Simulation summary

crystal & space group & system & method & remark & theoretical E$_{g}$ [eV] \\
\hline
NbSe$_{5}$ & Cmcm, no. 63 & free-standing 2D crystal, 2-layer & DFT (LDA) & - & 0.00 \\
RuRh$_{2}$Ga$_{3}$ & P$\bar{3}$m1, no. 164 & - & HSEsol & - & 0.00 \\
KHgS & C2/m & (001) surface, 7.1 Å film & PBE0@PBE & - & 2.45 \\
Hf6Sb2As & P-62m & (10-10) surface, 12.9 Å film & vdW-DF & - & 0.00 \\
VRh5 & Cmmm & (010) surface, 5.6 Å film & DFT-HSE06 & - & 0.00 \\
D019 Co3Pt & P63/mmc & (0001) surface, 6.1 Å film & HSEsol & - & 0.00 \\
MgCd$_{7}$Si$_{4}$ & P$\bar{4}$3m, no. 215 & - & DFT-HSE06 & - & 0.00 \\
RuSbAs & P21/c & (110) surface, 12.4 Å film & HISS+SOC & doubtful & 0.51 \\